| formula | space group | case | measured | method | result |
|---|---|---|---|---|---|
| triclinic Bi1 H56 I9 N4 Si24 | P-1 | - | - | PBEsol | D_calc 2.015 g/cm3; mean nearest-neighbour (NN) spacing 1.569 angstrom; unit-cell edge length c 16.96 angstrom; average first-shell bond length around the Si site 1.498 angstrom |
| monoclinic Al3 In1 N3 Sb1 | Cm | - | - | PBEsol | average of the 4 shortest interatomic distances from the Sb site 2.835 angstrom |
| orthorhombic Au1 Cs1 Mn1 Te2 | Cmme | parallel magnetic moments | - | PBEsol | magnetization M 1.00 μB/atom |
| monoclinic Al1 La1 O3 | P21/m | - | Al1 La1 O3 (perovskite, R-3c): band gap 5.6 eV | HSE06 | calculated Eg^dir 5.913 eV; VRH shear modulus G 62.88 GPa; VRH Young's modulus 161.8 GPa; Hill-averaged Poisson ratio 0.286; longitudinal sound speed in the polycrystalline material 6.436 km s⁻¹; polycrystalline shear wave velocity 3.523 km s⁻¹ |